| Formula | System | Theory | Remark | Log10 of the uptake rate on TiN(100) over that on SiO2 (150 °C) |
|---|---|---|---|---|
| uncovered TiN(100) compared with amorphous SiO2 having an OH density of 4.1 nm⁻² | initial uptake of RuO4 after the inhibitor pivalic acid (100 Pa; a layer with a one-molecule gap in each cell wherever it stays), precursor at 10 Pa | transition-state theory on rev-vdW-DF2//r²SCAN+rVV10 (no better than guessing on published processes) | this method missed its lab check on sticking probabilities; first steps on ideal surfaces, not a film's selectivity; one patch of a glass that a learned potential made; the slab has a lower form; this approach missed its lab check on selectivity; uptake on TiN(100) is rough | 13.9 |